| Crystal | Space group | Theory | Result |
|---|---|---|---|
| Al$_{2}$Au$_{3}$Ag | C2/m, #12 | DFT-r2SCAN | resistivity times mean free path along worst axis 15.9 ×10⁻¹⁶ Ω m² |
| Au$_{8}$Cu$_{4}$Sr | I4/mmm, #139 | DFT-r2SCAN | resistivity times mean free path along worst axis 20.4 ×10⁻¹⁶ Ω m² |
| FePd2Pt2 | I4/mmm | DFT-r2SCAN | resistivity times mean free path along worst axis 61.4 ×10⁻¹⁶ Ω m² |
| Ga$_{3}$Pt$_{4}$YLa$_{2}$ | P$\bar{4}$m2, #115 | DFT-r2SCAN | resistivity times mean free path along worst axis 48.8 ×10⁻¹⁶ Ω m² |
| ZnAu$_{2}$Hf | P6$_{3}$/mmc, #194 | DFT-r2SCAN | resistivity times mean free path along worst axis 20.5 ×10⁻¹⁶ Ω m² |
| La2CoNi3Si4 | P-4m2 | DFT-r2SCAN | resistivity times mean free path along worst axis 13.7 ×10⁻¹⁶ Ω m²; spin polarisation of current 33 % |
| BiZnMg$_{14}$ | Amm2, #38 | DFT-r2SCAN | resistivity times mean free path along worst axis 19.1 ×10⁻¹⁶ Ω m² |
| AgSc$_{5}$ | P4/mmm, #123 | DFT-r2SCAN | resistivity times mean free path along worst axis 42.0 ×10⁻¹⁶ Ω m²; spin polarisation of current -4 % |
| Zn$_{3}$AgY$_{4}$ | R$\bar{3}$m, #166 | DFT-r2SCAN | resistivity times mean free path along worst axis 18.3 ×10⁻¹⁶ Ω m² |
| PtPdSr$_{5}$ | P2$_{1}$/m, #11 | DFT-r2SCAN | resistivity times mean free path along worst axis 77.4 ×10⁻¹⁶ Ω m² |
| Al$_{4}$Ti$_{8}$C$_{3}$O | P$\bar{3}$m1, #164 | DFT-r2SCAN | resistivity times mean free path along worst axis 159 ×10⁻¹⁶ Ω m² |
| PuAg$_{3}$Cl$_{2}$F$_{6}$ | C2/m, #12 | r2SCAN+U | resistivity times mean free path along worst axis 627 ×10⁻¹⁶ Ω m²; spin polarisation of current 44 % |
| SrNb4O6 | P4/mmm | DFT-r2SCAN | resistivity times mean free path along worst axis 24.3 ×10⁻¹⁶ Ω m² |
| RuNb | Pmma, #51 | DFT-r2SCAN | resistivity times mean free path along worst axis 54.8 ×10⁻¹⁶ Ω m² |
| Pt$_{5}$MnNb$_{4}$ | P4/mmm, #123 | DFT-r2SCAN | resistivity times mean free path along worst axis 32.9 ×10⁻¹⁶ Ω m² |
| TiZr$_{4}$Sc$_{3}$ | Pmm2, #25 | DFT-r2SCAN | resistivity times mean free path along worst axis 53.9 ×10⁻¹⁶ Ω m² |